DFT results

Sb_S in free-standing monolayer 1T-HfS₂ was studied in r2SCAN+rVV10 (remark: such values missed their lab check), where its double donor level (2+/+) above Ev equals 0.30 eV, its double donor level (2+/+) below Ec equals 1.33 eV, its ε(+2/+1) vs. vacuum equals -6.41 eV, its donor level (+/0) above Ev equals 0.83 eV, its donor level (+/0) below Ec equals 0.79 eV and its ε(+1/0) vs. vacuum equals -5.88 eV.
Interstitial Mg in diamond cubic Si (Fd-3m) (in its lowest form at each charge) was studied in DD-r2SCAN, where its donor level (+/0) above Ev equals 1.09 eV, its pressure dependence of the (+1/0) level above EV, d(ET − EV)/dP equals -13 meV/GPa and its rate of change with pressure of EC − ET for the (+1/0) level equals -4 meV/GPa. Experiment gives Si (Fd-3m) a defect level below the conduction band of 0.1075 eV (for Mg, donor, interstitial Mg(0)).
Within r2SCAN with HSE06 band edges, the point defect F_C in 4H-silicon carbide (on the 2b site with 4 Si neighbours at a mean 1.88 Å) (remark: the host's gap may be too narrow) is found to have a donor level (+/0) above Ev of 2.75 eV and a donor level (+/0) below Ec of 0.39 eV.
An O_P-Zn_Ga pair in zinc-blende gallium phosphide (net spin 0 μB at charge 0 and 1 μB at charge -1) was studied in r²SCAN (remark: one charge is never the lowest (negative U); this method missed its lab check), where its acceptor level (0/-) above Ev equals 1.66 eV and its acceptor level (0/-) below Ec equals 0.19 eV.
Cl on Sb's site in free-standing monolayer antimonene (buckled honeycomb) was studied in dielectric-dependent range-separated hybrid r2SCAN (remark: the same atoms are lower as another defect; a charge is only barely stable; such values missed their lab check), where its donor level (+/0) above Ev equals 0.05 eV, its donor level (+/0) below Ec equals 2.48 eV and its ε(+1/0) vs. vacuum equals -5.58 eV.
The point defect Cr_Al in wurtzite aluminum nitride was studied in HSE06 (remark: less sure for a partly filled d or f shell; a charge may not be stable; the host's gap may be too narrow; this method missed its lab check), where its double donor level (2+/+) above Ev equals 0.14 eV and its double donor level (2+/+) below Ec equals 5.46 eV.
A F_O-Hᵢ pair in α-quartz germania (P3₁21) (in its lowest form at each charge) was studied in HSE06 (remark: the pair may not be bound; not checked against measurements), where its transition level (2+/0) above Ev equals 3.41 eV.
Within DD-RSH-CAM, the point defect H_Sb in zinc-blende aluminum antimonide (remark: spin-orbit coupling matters here, and is left out) is found to have a transition level (2+/0) above Ev of 0.47 eV, a transition level (2+/0) below Ec of 1.32 eV, a transition level (0/2-) above Ev of 0.98 eV and a transition level (0/2-) below Ec of 0.81 eV.
Within DD-r2SCAN, a Sr_Hf-Hᵢ pair in baddeleyite-type hafnia (net spin 0 μB at charge +1 and 1 μB at charge 0) (remark: one charge is never the lowest (negative U)) is found to have a donor level (+/0) above Ev of 1.28 eV and a donor level (+/0) below Ec of 5.30 eV.
The point defect Cr_Mg in normal spinel magnesium aluminate was studied in HSE06 (remark: less sure for a partly filled d or f shell; a charge may not be stable; the carriers may be the host's own; the host's gap may be too narrow; this method missed its lab check), where its triple donor level (3+/2+) above Ev equals 0.05 eV and its triple donor level (3+/2+) below Ec equals 7.13 eV.
substitutional P on the S site of freestanding single-layer Janus WSSe (2H phase) was studied in r2SCAN+rVV10 (remark: the carrier is lower when delocalised; such values missed their lab check), where its donor level (+/0) above Ev equals -0.34 eV, its donor level (+/0) below Ec equals 2.19 eV and its ε(+1/0) vs. vacuum equals -6.01 eV.
Si_P in free-standing monolayer phosphorene was studied in rev-vdW-DF2 (remark: depends on the cell's size; such values missed their lab check), where its donor level (+/0) above Ev equals -0.20 eV, its donor level (+/0) below Ec equals 0.98 eV and its ε(+1/0) vs. vacuum equals -5.36 eV.
The point defect Al_Sn in rutile tin dioxide was studied in DD-RSH-CAM (remark: the carriers may be the host's own; a charge may not be stable; the host's gap may be too wide; this method missed its lab check), where its transition level (2+/0) above Ev equals 1.49 eV and its transition level (2+/0) below Ec equals 2.65 eV.
Within DD-RSH-CAM, the point defect Mg_Si in beta-silicon nitride (remark: not converged with the cell's size) is found to have an acceptor level (0/-) above Ev of 1.26 eV and an acceptor level (0/-) below Ec of 5.62 eV.
Mo-substitutional Co in freestanding ML 2H-MoSe₂ was studied in rev-vdW-DF2 (remark: such values missed their lab check), where its acceptor level (0/-) above Ev equals 1.23 eV, its acceptor level (0/-) below Ec equals 0.26 eV, its ε(0/-1) vs. vacuum equals -4.30 eV, its double acceptor level (-/2-) above Ev equals 2.08 eV, its double acceptor level (-/2-) below Ec equals -0.58 eV and its ε(-1/-2) vs. vacuum equals -3.46 eV.
Within HSE06, the point defect Znᵢ in hexagonal molybdenum ditelluride (remark: a lower state may be missing; this method missed its lab check) is found to have a double donor level (2+/+) above Ev of 0.45 eV and a double donor level (2+/+) below Ec of 0.75 eV.
Interstitial As in HfZrO4 (Cmmm) was studied in HSE06 (remark: a lower state may be missing; a charge may not be stable; the carriers may be the host's own; the host's gap may be too narrow; this method missed its lab check), where its transition level (4-/5-) above Ev equals 5.03 eV and its transition level (4-/5-) below Ec equals 0.29 eV.
The point defect B_N in boron nitride (BN) (F-43m) (in its lowest form at each charge) was studied in DD-r2SCAN (remark: not checked against measurements), where its double acceptor level (-/2-) above Ev equals 4.32 eV, its pressure dependence of the (-1/-2) level above EV, d(ET − EV)/dP equals 5 meV/GPa and its rate of change with pressure of EC − ET for the (-1/-2) level equals -1 meV/GPa.
B on Sc's site in cubic Sc2O3 (Ia-3) (on the 24d site with 6 O neighbours at a mean 2.12 Å) was studied in r2SCAN with HSE06 band edges (remark: the host's gap may be too narrow; the carriers probably lie mostly on the host's atoms), where its transition level (0/2-) above Ev equals 4.99 eV and its transition level (0/2-) below Ec equals 0.70 eV.
Y on In's site in InAl7N8 (Cm) (an ordered alloy) was studied in r2SCAN with HSE06 band edges + a polaron self-interaction correction (remark: less sure for a partly filled d or f shell; the host's gap may be too narrow), where its donor level (+/0) above Ev equals 0.59 eV and its donor level (+/0) below Ec equals 3.94 eV.
The point defect Pb_Ga in alpha-gallium nitride (in its lowest form at each charge) was studied in r²SCAN (remark: not checked against measurements), where its acceptor level (0/-) above Ev equals 2.29 eV, its pressure dependence of the (0/-1) level above EV, d(ET − EV)/dP equals 31 meV/GPa and its rate of change with pressure of EC − ET for the (0/-1) level equals 5 meV/GPa.
an adatom of Ni on free-standing monolayer GaS was studied in HSE06 (remark: such values missed their lab check), where its donor level (+/0) above Ev equals 1.35 eV, its donor level (+/0) below Ec equals 1.88 eV and its ε(+1/0) vs. vacuum equals -5.42 eV.
Within HSE06, the point defect V_O in disilicon dinitride oxide (Si₂N₂O) (Cmc2₁) (net spin 0 μB at charge +2 and 1 μB at charge +1) (remark: one charge is never the lowest (negative U)) is found to have a double donor level (2+/+) above Ev of 1.67 eV and a double donor level (2+/+) below Ec of 4.92 eV.
Within DD-RSH-CAM, substitutional vanadium on the tungsten site in 2H-tungsten diselenide (remark: not converged with the cell's size; less sure for a partly filled d or f shell; this method missed its lab check) is found to have an acceptor level (0/-) above Ev of 0.36 eV and an acceptor level (0/-) below Ec of 1.15 eV.
Within r2SCAN with HSE06 band edges, the point defect Pᵢ in diamond (carbon) (remark: a lower state may be missing; the host's gap may be too narrow) is found to have a donor level (+/0) above Ev of 1.62 eV, a donor level (+/0) below Ec of 3.68 eV, an acceptor level (0/-) above Ev of 4.20 eV and an acceptor level (0/-) below Ec of 1.10 eV.
The point defect Nᵢ in bixbyite indium(III) oxide (Ia-3) was studied in DD-RSH-CAM (remark: a lower state may be missing; a charge may not be stable; the host's gap may be too wide; this method missed its lab check), where its double donor level (2+/+) above Ev equals 2.96 eV, its double donor level (2+/+) below Ec equals 0.72 eV, its donor level (+/0) above Ev equals 3.18 eV and its donor level (+/0) below Ec equals 0.50 eV.
Sb on Sn's site in free-standing monolayer SnSe (puckered) was studied in rev-vdW-DF2 (remark: such values missed their lab check), where its transition level (+/-) above Ev equals 0.77 eV, its transition level (+/-) below Ec equals 0.24 eV and its ε(+1/-1) vs. vacuum equals -3.76 eV.
Within r2SCAN with HSE06 band edges, the point defect B_O in zirconium dioxide (ZrO₂) (Pca2₁) (on the 4a site with 4 Zr + 3 O neighbours at a mean 2.35 Å) (remark: the host's gap may be too narrow) is found to have a transition level (3+/+) above Ev of 3.79 eV and a transition level (3+/+) below Ec of 1.71 eV.
The point defect Hᵢ in Al₇BN₈ (Cm) (an ordered alloy) was studied in DD-RSH-CAM (remark: a lower state may be missing; this method missed its lab check), where its transition level (+/-) above Ev equals 4.14 eV and its transition level (+/-) below Ec equals 1.78 eV.
A Si_La-V_O pair in hexagonal lanthana (P-3m1) (in its lowest form at each charge) was studied in DD-r2SCAN (remark: its two charges lie on unlike sites or axes; not checked against measurements), where its double donor level (2+/+) above Ev equals 4.60 eV, its pressure dependence of the (+2/+1) level above EV, d(ET − EV)/dP equals -3 meV/GPa and its rate of change with pressure of EC − ET for the (+2/+1) level equals 6 meV/GPa.
Within HISS, the point defect Rh_Al in sapphire (aluminum oxide) (net spin 1 μB at charge +1 and 0 μB at charge 0) (remark: this method missed its lab check) is found to have a donor level (+/0) above Ev of 1.96 eV and a donor level (+/0) below Ec of 7.49 eV.
Within r²SCAN, N on O's site in amorphous In-Ga-Zn oxide (In:Ga:Zn = 2:3:1) (at an O site originally bonded to Ga at 1.84 Å, Ga at 1.87 Å, In at 2.07 Å) (remark: a learned potential made the glass; not checked against measurements, and a related check on crystals missed; one site in one model) is found to have a transition level (+/-) above Ev of 0.52 eV.